Relaxed structures from a DFT study of CH3N(CH)CH2 adsorbed on Al/Ru-terminated RuAl(110)

They can include metastable forms and reference structures, such as a clean host or a free molecule. Learned potentials proposed many of the starting structures, and made any amorphous part.

A slab (Al32C3H6NRu32), relaxed in rev-vdW-DF2 with the first 32 atoms held:
74
Lattice="10.3674 0 0 -3.4558 9.7744 0 0 0 25" pbc="T T F"
Ru 0.864 1.222 6
Al 3.456 1.222 6
Ru 6.048 1.222 6
Al 8.639 1.222 6
Al 0 3.665 6
Ru 2.592 3.665 6
Al 5.184 3.665 6
Ru 7.776 3.665 6
Ru -0.864 6.109 6
Al 1.728 6.109 6
Ru 4.32 6.109 6
Al 6.912 6.109 6
Al -1.728 8.553 6
Ru 0.864 8.553 6
Al 3.456 8.553 6
Ru 6.048 8.553 6
Al 0 0 8.116
Ru 2.592 0 8.116
Al 5.184 0 8.116
Ru 7.776 0 8.116
Ru -0.864 2.444 8.116
Al 1.728 2.444 8.116
Ru 4.32 2.444 8.116
Al 6.912 2.444 8.116
Al -1.728 4.887 8.116
Ru 0.864 4.887 8.116
Al 3.456 4.887 8.116
Ru 6.048 4.887 8.116
Ru -2.592 7.331 8.116
Al 0 7.331 8.116
Ru 2.592 7.331 8.116
Al 5.184 7.331 8.116
Ru 0.87 1.211 10.209
Al 3.461 1.242 10.213
Ru 6.058 1.215 10.211
Al 8.647 1.233 10.205
Al -0.017 3.641 10.2
Ru 2.571 3.69 10.225
Al 5.172 3.653 10.202
Ru 7.763 3.668 10.209
Ru -0.835 6.097 10.225
Ru 4.331 6.107 10.225
Al 6.928 6.12 10.213
Al -1.736 8.537 10.201
Al 3.453 8.55 10.165
Ru 0.858 8.563 10.225
Ru 6.038 8.56 10.211
Al 1.745 6.133 10.28
Al 5.148 0.03 12.346
Al 10.333 0.001 12.342
Al 1.731 2.427 12.332
Al 6.924 2.411 12.342
Ru 9.5 2.439 12.307
Ru 4.319 2.474 12.307
Al 3.441 4.918 12.339
Ru 6.049 4.857 12.283
Al 8.623 4.886 12.333
Ru -2.562 7.341 12.308
Al 0.034 7.326 12.339
Al 5.224 7.307 12.348
Ru 4.291 9.734 12.263
Ru -0.894 9.766 12.282
Ru 0.842 4.856 12.398
Ru 2.621 7.371 12.457
C 2.354 7.044 14.395
C 0.964 5.019 14.524
H 1.407 4.093 14.933
H -0.057 5.073 14.942
H 2.852 7.784 15.043
N 1.717 6.137 15.11
C 1.714 6.171 16.573
H 0.679 6.25 16.94
H 2.296 7.029 16.932
H 2.151 5.241 16.967

A slab (Al32C3H6NRu32), relaxed in rev-vdW-DF2 with the first 32 atoms held:
74
Lattice="10.3674 0 0 -3.4558 9.7744 0 0 0 25" pbc="T T F"
Ru 0.864 1.222 6
Al 3.456 1.222 6
Ru 6.048 1.222 6
Al 8.639 1.222 6
Al 0 3.665 6
Ru 2.592 3.665 6
Al 5.184 3.665 6
Ru 7.776 3.665 6
Ru -0.864 6.109 6
Al 1.728 6.109 6
Ru 4.32 6.109 6
Al 6.912 6.109 6
Al -1.728 8.553 6
Ru 0.864 8.553 6
Al 3.456 8.553 6
Ru 6.048 8.553 6
Al 0 0 8.116
Ru 2.592 0 8.116
Al 5.184 0 8.116
Ru 7.776 0 8.116
Ru -0.864 2.444 8.116
Al 1.728 2.444 8.116
Ru 4.32 2.444 8.116
Al 6.912 2.444 8.116
Al -1.728 4.887 8.116
Ru 0.864 4.887 8.116
Al 3.456 4.887 8.116
Ru 6.048 4.887 8.116
Ru -2.592 7.331 8.116
Al 0 7.331 8.116
Ru 2.592 7.331 8.116
Al 5.184 7.331 8.116
Ru 0.855 1.233 10.202
Al 3.441 1.193 10.165
Ru 6.042 1.242 10.236
Al 8.632 1.206 10.2
Al 0.004 3.688 10.192
Ru 2.605 3.656 10.205
Ru -0.872 6.12 10.208
Al 1.717 6.109 10.21
Ru 4.314 6.113 10.211
Al 6.905 6.108 10.207
Ru 0.873 8.549 10.217
Ru 6.054 8.547 10.197
Al -1.721 8.567 10.224
Al 3.453 8.56 10.206
Ru 7.765 3.648 10.267
Al 5.194 3.693 10.261
Al 5.218 0 12.348
Ru 2.644 0.069 12.309
Ru -0.779 2.409 12.253
Al 1.756 2.477 12.333
Ru 0.833 4.896 12.301
Al 3.407 4.93 12.279
Al 8.613 4.889 12.319
Ru 2.581 7.342 12.304
Al 5.182 7.314 12.326
Ru 7.767 7.335 12.294
Ru 4.367 9.724 12.291
Al -3.404 9.752 12.34
Al 7 2.339 12.422
Ru 4.321 2.447 12.368
Al -0.023 7.355 12.358
Ru 6.023 4.928 12.49
C 5.281 3.467 13.818
N 6.628 3.067 14.303
C 7.26 4.405 14.258
H 8.359 4.298 14.427
H 4.642 3.772 14.674
H 6.877 5.06 15.061
H 6.182 1.352 15.431
C 6.716 2.305 15.555
H 7.773 2.1 15.774
H 6.268 2.878 16.384

A slab (Al32C3H6NRu32), relaxed in rev-vdW-DF2 with the first 32 atoms held:
74
Lattice="10.3674 0 0 -3.4558 9.7744 0 0 0 25" pbc="T T F"
Ru 0.864 1.222 6
Al 3.456 1.222 6
Ru 6.048 1.222 6
Al 8.639 1.222 6
Al 0 3.665 6
Ru 2.592 3.665 6
Al 5.184 3.665 6
Ru 7.776 3.665 6
Ru -0.864 6.109 6
Al 1.728 6.109 6
Ru 4.32 6.109 6
Al 6.912 6.109 6
Al -1.728 8.553 6
Ru 0.864 8.553 6
Al 3.456 8.553 6
Ru 6.048 8.553 6
Al 0 0 8.116
Ru 2.592 0 8.116
Al 5.184 0 8.116
Ru 7.776 0 8.116
Ru -0.864 2.444 8.116
Al 1.728 2.444 8.116
Ru 4.32 2.444 8.116
Al 6.912 2.444 8.116
Al -1.728 4.887 8.116
Ru 0.864 4.887 8.116
Al 3.456 4.887 8.116
Ru 6.048 4.887 8.116
Ru -2.592 7.331 8.116
Al 0 7.331 8.116
Ru 2.592 7.331 8.116
Al 5.184 7.331 8.116
Ru 0.853 1.234 10.22
Al 3.455 1.2 10.226
Ru 6.041 1.219 10.209
Al 8.626 1.22 10.222
Ru 2.612 3.676 10.188
Al 5.206 3.673 10.205
Ru 7.796 3.655 10.207
Ru -0.857 6.109 10.217
Al 1.731 6.118 10.191
Ru 4.32 6.104 10.209
Al 6.908 6.105 10.21
Al 3.443 8.542 10.23
Ru 6.035 8.54 10.185
Al -1.722 8.567 10.236
Ru 0.854 8.551 10.214
Al 0.003 3.67 10.275
Al 1.852 2.48 12.206
Ru 4.431 2.416 12.277
Al 6.97 2.446 12.327
Al 3.48 4.857 12.338
Ru 6.046 4.889 12.311
Al 8.602 4.923 12.273
Ru 2.529 7.251 12.318
Al 5.141 7.328 12.345
Ru 7.739 7.337 12.299
Al -0.05 7.366 12.33
Al 1.726 9.715 12.334
Ru 4.305 9.762 12.307
Al 6.861 9.755 12.258
Ru 2.569 0.067 12.388
Ru -0.871 2.491 12.471
Ru 0.898 4.847 12.463
C 0.134 3.606 13.908
C 1.75 1.673 14.14
N 0.376 2.25 14.319
H 1.729 0.62 14.492
H -0.405 4.156 14.699
H 2.453 2.224 14.788
H 9.994 0.728 15.569
C -0.274 1.822 15.574
H 9.093 2.267 15.635
H 0.339 2.133 16.437

A slab (Al32C3H6NRu32), relaxed in rev-vdW-DF2 with the first 32 atoms held:
74
Lattice="10.3674 0 0 -3.4558 9.7744 0 0 0 25" pbc="T T F"
Ru 0.864 1.222 6
Al 3.456 1.222 6
Ru 6.048 1.222 6
Al 8.639 1.222 6
Al 0 3.665 6
Ru 2.592 3.665 6
Al 5.184 3.665 6
Ru 7.776 3.665 6
Ru -0.864 6.109 6
Al 1.728 6.109 6
Ru 4.32 6.109 6
Al 6.912 6.109 6
Al -1.728 8.553 6
Ru 0.864 8.553 6
Al 3.456 8.553 6
Ru 6.048 8.553 6
Al 0 0 8.116
Ru 2.592 0 8.116
Al 5.184 0 8.116
Ru 7.776 0 8.116
Ru -0.864 2.444 8.116
Al 1.728 2.444 8.116
Ru 4.32 2.444 8.116
Al 6.912 2.444 8.116
Al -1.728 4.887 8.116
Ru 0.864 4.887 8.116
Al 3.456 4.887 8.116
Ru 6.048 4.887 8.116
Ru -2.592 7.331 8.116
Al 0 7.331 8.116
Ru 2.592 7.331 8.116
Al 5.184 7.331 8.116
Ru 0.877 1.209 10.21
Ru 6.046 1.229 10.232
Al 8.654 1.232 10.199
Al 0 3.655 10.216
Ru 2.597 3.658 10.219
Ru 7.773 3.684 10.2
Ru -0.86 6.103 10.209
Al 1.721 6.119 10.207
Ru 4.337 6.107 10.216
Al 6.918 6.122 10.177
Al -1.742 8.539 10.228
Al 3.44 8.545 10.203
Ru 0.841 8.557 10.192
Ru 6.034 8.554 10.213
Al 3.468 1.244 10.253
Al 5.187 3.667 10.263
Al 3.367 4.964 12.227
Al 5.158 0.008 12.29
Ru -0.843 2.408 12.309
Al 1.743 2.434 12.325
Al 6.965 2.453 12.256
Ru 0.835 4.892 12.305
Ru 7.725 7.233 12.308
Al -0.049 7.331 12.346
Al 5.14 7.333 12.347
Ru 2.54 7.377 12.302
Ru -0.872 9.757 12.315
Ru 4.343 9.759 12.274
Al 8.653 4.83 12.363
Al -3.429 9.723 12.352
Ru 4.368 2.497 12.522
Ru 6.075 4.916 12.461
C 4.788 4.311 13.907
C 5.521 2.038 14.337
H 4.084 5.024 14.391
H 6.557 2.375 14.521
N 4.559 3.054 14.549
H 5.293 1.114 14.878
H 2.701 3.562 15.388
C 3.566 2.929 15.626
H 3.242 1.883 15.69
H 4.017 3.245 16.581

A slab (Al32C3H6NRu32), relaxed in rev-vdW-DF2 with the first 32 atoms held:
74
Lattice="10.3674 0 0 -3.4558 9.7744 0 0 0 25" pbc="T T F"
Ru 0.864 1.222 6
Al 3.456 1.222 6
Ru 6.048 1.222 6
Al 8.639 1.222 6
Al 0 3.665 6
Ru 2.592 3.665 6
Al 5.184 3.665 6
Ru 7.776 3.665 6
Ru -0.864 6.109 6
Al 1.728 6.109 6
Ru 4.32 6.109 6
Al 6.912 6.109 6
Al -1.728 8.553 6
Ru 0.864 8.553 6
Al 3.456 8.553 6
Ru 6.048 8.553 6
Al 0 0 8.116
Ru 2.592 0 8.116
Al 5.184 0 8.116
Ru 7.776 0 8.116
Ru -0.864 2.444 8.116
Al 1.728 2.444 8.116
Ru 4.32 2.444 8.116
Al 6.912 2.444 8.116
Al -1.728 4.887 8.116
Ru 0.864 4.887 8.116
Al 3.456 4.887 8.116
Ru 6.048 4.887 8.116
Ru -2.592 7.331 8.116
Al 0 7.331 8.116
Ru 2.592 7.331 8.116
Al 5.184 7.331 8.116
Ru 0.847 1.229 10.201
Al 3.443 1.222 10.2
Ru 6.054 1.216 10.221
Al 8.622 1.209 10.241
Al 0.006 3.677 10.235
Ru 2.596 3.663 10.209
Al 5.191 3.669 10.217
Ru 7.788 3.665 10.205
Ru -0.865 6.121 10.214
Al 1.718 6.097 10.175
Ru 4.308 6.108 10.201
Al 6.916 6.101 10.202
Ru 0.876 8.544 10.222
Al -1.723 8.565 10.216
Al 3.457 8.553 10.246
Ru 6.04 8.558 10.217
Al 5.222 7.294 12.244
Ru 2.567 0.046 12.3
Al 5.128 0.047 12.271
Ru 9.491 2.426 12.306
Al 1.68 2.493 12.345
Ru 4.278 2.452 12.296
Al 6.877 2.458 12.312
Ru 6.088 4.891 12.304
Ru 0.935 4.974 12.306
Ru -2.572 7.312 12.292
Al -3.45 9.756 12.322
Al -1.669 4.872 12.352
Al 3.511 4.889 12.359
Ru 2.611 7.314 12.429
Al -0.005 7.381 12.361
Ru 7.746 0.011 12.61
C 2.85 8.69 13.895
N 4.115 9.055 14.529
H 2.028 9.173 14.473
C 7.705 0.689 14.652
H 4.82 7.117 14.934
H 6.801 1.212 14.986
H 8.632 1.013 15.133
C 4.9 8.129 15.353
H 5.952 8.444 15.359
H 4.493 8.136 16.378
